DFT results

Calculations on TiTa2 (space group #227) (on the lattice of HfTa2) with r2SCAN yield a near-Fermi-level density of states (DOS, window half-width ≈ 0.2 eV) of 1.298 states/eV per atom, a spin polarisation near the Fermi level of -65.89 % and a maximum spin magnetic moment on a single atom of 0.860 μ_B. Calculations on Fe2Co3Au3 (space group #47) with PBEsol yield a near-Fermi-level density of states (DOS, window half-width ≈ 0.2 eV) of 0.852 states/eV per atom, a spin polarisation near the Fermi level of -64.46 % and a maximum spin magnetic moment on a single atom of 2.932 μ_B. With PBE, we obtain for MoNb2CN2 (space group #187) a near-Fermi-level density of states (DOS, window half-width ≈ 0.2 eV) of 0.311 states/eV per atom. Calculations on GaBAsSb (space group R3m) with PBE yield a near-Fermi-level density of states (DOS, window half-width ≈ 0.2 eV) of 0.380 states/eV per atom and a mean Fermi velocity ⟨v_F⟩ of 8.393 10⁵ m/s. Calculations on SnSi7 (space group #156) (+2% biaxial strain in the (0001) plane) with PBEsol yield a near-Fermi-level density of states (DOS, window half-width ≈ 0.2 eV) of 0.088 states/eV per atom, an energy relative to the unstrained structure of 10.27 meV atom⁻¹ and an average in-plane stress (tensile positive) of 3.636 GPa. With PBE, we obtain for Ti2YScO6 (space group P3m1) (at 1.5 GPa) a near-Fermi-level density of states (DOS, window half-width ≈ 0.2 eV) of 0.409 states/eV per atom, a spin polarisation near the Fermi level of 93.92 % and a maximum spin magnetic moment on a single atom of 0.908 μ_B. With revPBE, we obtain for IrCu2Al3 (space group #42) (at 6 GPa) a near-Fermi-level density of states (DOS, window half-width ≈ 0.2 eV) of 0.330 states/eV per atom. Calculations on Ti3CoSi4 (space group #47) (at 16 GPa) with r2SCAN yield a near-Fermi-level density of states (DOS, window half-width ≈ 0.2 eV) of 0.595 states/eV per atom, a spin polarisation near the Fermi level of -12.64 % and a maximum spin magnetic moment on a single atom of 1.245 μ_B. Calculations on SnAl2 (space group #71) with PBE yield a near-Fermi-level density of states (DOS, window half-width ≈ 0.2 eV) of 0.451 states/eV per atom and a mean Fermi velocity ⟨v_F⟩ of 13.90 10⁵ m/s. With LDA, we obtain for ZrMoC2 (space group #166) (-1.2% uniaxial strain along [0001]) a near-Fermi-level density of states (DOS, window half-width ≈ 0.2 eV) of 0.324 states/eV per atom, a mean Fermi velocity ⟨v_F⟩ of 5.019 10⁵ m/s, an energy relative to the unstrained structure of 2.247 meV atom⁻¹ and a σ (uniaxial, tension positive) of -5.543 GPa. Calculations on In2GaSe3 (space group #71) with PBE yield a near-Fermi-level density of states (DOS, window half-width ≈ 0.2 eV) of 0.367 states/eV per atom. Calculations on fluorite-type Al2Cu (space group Fm-3m) with r2SCAN yield a near-Fermi-level density of states (DOS, window half-width ≈ 0.2 eV) of 0.270 states/eV per atom and a mean Fermi velocity ⟨v_F⟩ of 11.90 10⁵ m/s.